DFT results

SnHBr3 (space group P63) / LDA / hole effective mass (harmonic mean over directions): 2.511 mₑ
CaNaSbCl6 (space group P312) / BLYP (remark: doubtful) / hole effective mass (harmonic mean over directions): 1.792 mₑ
wolframite-type gallium orthotantalate, (010) in-plane biaxial strain of -1% / HSE06 / longest O bond length in the first coordination shell: 2.118 Å / (010) out-of-plane strain: 0.961 %
As2SSe2 (space group C2/m), at 0.5 GPa / r2SCAN+D4 / mean atomic volume: 23.2 Å³/atom
V5Pd (space group P4/mmm), +1.6% biaxial strain in the (001) plane / PBEsol / density of states N(E) averaged over approximately EF ± 0.2 eV: 1.125 states/eV per atom / energy relative to the unstrained structure: 5.741 meV/atom / average in-plane normal stress (+ tensile, − compressive): 4.571 GPa
Ni2SrBa3P2O12 (space group P-4m2) / r2SCAN / mean atomic volume: 11.8 Å³/atom
sodium copper vanadium selenide (NaCu2VSe4) (space group P-42m) / PBEsol / mean atomic volume: 26.7 Å³/atom
niobium tantalum germanide (NbTaGe) (space group I4/mmm) / PBEsol / density of states N(E) averaged over approximately EF ± 0.2 eV: 0.555 states/eV per atom / G_Hill: 45.71 GPa / Young's modulus E in the Hill approximation: 126.8 GPa / C11: 211.4 GPa / C12: 202.0 GPa / C13: 125.7 GPa
W-Co-Ag compound W2CoAg (space group Pmm2), at 6 GPa / PBEsol / density of states N(E) averaged over approximately EF ± 0.2 eV: 0.790 states/eV per atom / mean Fermi velocity ⟨vF⟩: 3.319 10⁵ m/s
Pd4Ag2AlZn (space group P4/mmm) / HSE06 / enthalpy of formation: -0.63 eV/atom
Tl2SbBi (space group P-4m2) / rSCAN (remark: doubtful: it includes the strain energy of another functional's geometry) / enthalpy of formation: 0.11 eV/atom
Ca2AuO2Cl (space group R-3m) / PBEsol / G_Hill: 22.50 GPa / Young's modulus E in the Hill approximation: 60.55 GPa / C11: 100.9 GPa / C12: 54.19 GPa / C13: 40.99 GPa
lutetium scandium silver oxide (Lu2ScAgO6) (space group P-1) / SevenNet-0 (machine-learned potential) / enthalpy of formation: -2.73 eV/atom
cadmium diarsenide (space group I4122), (100) in-plane biaxial strain of +1.6% / HLE17 (remark: doubtful) / conduction-band effective mass: 0.22 mₑ [experiment: unstrained CdAs2 (I4122): electron mass = 0.2 m_e]
Ru-Fe-Al compound Ru2FeAl (space group Fm-3m) / PBEsol (remark: not the ground state) / C12: 180.1 GPa / C44: 158.5 GPa / highest spin magnetic moment among all atomic sites: 2.603 Bohr magnetons / magneto-crystalline anisotropy energy per atom (positive values indicate an easy axis): 0.000 meV/atom / uniaxial magnetocrystalline anisotropy constant Ku (positive for easy axis): 0.000 MJ/m³ / element-resolved orbital moment for the most magnetic element: 0.076 Bohr magnetons
Ta-Nb-Ru compound Ta3NbRu4 (space group I4/mmm) / PET-MAD-S 1.6 (machine-learned potential) / mean atomic volume: 15.8 Å³/atom